Simulation summary

Formula & Space group & System & Theory & Remark & Result \\
\hline
orthorhombic BaCu$_{2}$GeSe$_{4}$ & #23 & +1.5% (001) biaxial strain, out-of-plane dimension fixed & DFT-PBEsol & - & softest optical mode frequency at q = 0 (negative if unstable) -33.16 1/cm \\
Ga3AlPAs3 & Pmm2 & -0.75% uniaxial strain along [010] & DD-r2SCANH & - & computed E$_{gap}$ 1.94 eV \\
tetragonal AgCu$_{2}$Ga & #123 & - & DFT-PBEsol & - & C$_{13}$ 130.9 GPa; C$_{33}$ 149.6 GPa; C$_{44}$ 73.44 GPa; Poisson's ratio (Hill) 0.378; v$_{L}$ (polycrystal) 4.426 km/s; transverse wave speed c$_{T}$ in a polycrystalline solid 1.962 km/s \\
tetragonal Cu$_{3}$AsTe$_{4}$ & #121 & - & DFT-PBEsol & - & bulk modulus 61 GPa \\
AuCN & P6mm & - & PBEsol+D3(BJ) & - & average volume per atom 15.1 A^3/atom \\
BeSe & P42/mnm & - & PET-MAD-S 1.6 (machine-learned potential) & - & average volume per atom 18.0 A^3/atom \\
monoclinic LiSe$_{8}$ & #12 & - & HSE06+D3(BJ) & - & softest optical mode frequency at q = 0 (negative if unstable) -27.43 1/cm \\
trigonal ZnCd$_{5}$Se$_{2}$Te$_{4}$ & #156 & - & DFT-r2SCAN & - & effective mass of electrons 0.10 m0 \\
tetragonal Sc$_{3}$Rh$_{2}$Pt & #123 & - & DFT-r2SCAN & doubtful & electronic density of states near the Fermi level (within about 0.2 eV) 0.422 states/eV per atom \\
monoclinic germanium(IV) sulfide (GeS$_{2}$) & #14 & - & HSE06+D3(BJ) & - & softest optical mode frequency at q = 0 (negative if unstable) 64.92 1/cm \\
cubic FrCsAgGaCl$_{6}$ & #216 & - & DFT-HSE06 & - & computed lowest direct bandgap 2.401 eV \\
orthorhombic FeIn$_{2}$ & #69 & - & SevenNet-l3i5 (machine-learned potential) & not the ground state & formation energy per atom 0.09 eV/atom \\
Sr2Cu3Ge & R-3m & - & DFT-HSE06 & - & bulk modulus 49 GPa \\
trigonal Sn$_{2}$Ge$_{7}$Si$_{3}$ & #156 & - & DFT-PBEsol & - & computed E$_{gap}$ 0.00 eV \\
stannite Ag$_{2}$CdSnS$_{4}$ & - & - & DFT-HSE06 & - & computed E$_{gap}$ 1.34 eV \\
tetragonal ScGaAlN$_{3}$ & #107 & - & PET-OMAD-S (machine-learned potential) & - & formation energy per atom -1.14 eV/atom \\
monoclinic ordered NbSe$_{0.75}$S$_{1.25}$ & #8 & - & rVV10 & - & average volume per atom 21.0 A^3/atom \\
TeCl3 & Cm & - & DFT-r2SCAN & - & computed E$_{gap}$ 3.04 eV \\
rhombohedral Ca$_{2}$Zn$_{3}$SSe$_{4}$ & #160 & - & SevenNet-0 (machine-learned potential) & - & C$_{44}$ 9.16 GPa; Poisson's ratio (Hill) 0.358; v$_{L}$ (polycrystal) 4.091 km/s; transverse wave speed c$_{T}$ in a polycrystalline solid 1.926 km/s; Debye temperature from elastic constants 214.2 K \\
cubic TiNiCuAl & #216 & under biaxial strain of +0.5% in the (001) plane & EAM (force field) & - & average volume per atom 14.2 A^3/atom \\
orthorhombic Zr$_{2}$Nb$_{2}$CoIrSi$_{4}$ & #21 & - & PBEsol+SOC & - & electronic density of states near the Fermi level (within about 0.2 eV) 0.901 states/eV per atom; highest spin magnetic moment among all atomic sites 0.922 Bohr magnetons; magnitude of the largest atomic orbital magnetic moment 0.075 Bohr magnetons \\
FrRuF6 & R-3m & - & optB86b-vdW & - & highest spin magnetic moment among all atomic sites 2.068 Bohr magnetons \\
hexagonal InCu & #194 & at p = 10 GPa & DFT-r2SCAN & - & electronic density of states near the Fermi level (within about 0.2 eV) 0.405 states/eV per atom; ⟨v$_{F}$⟩ 10.89 10⁵ m/s \\
tetragonal ordered CdS$_{0.5}$Se$_{0.5}$ & #122 & - & DFT-r2SCAN & - & average volume per atom 27.1 A^3/atom \\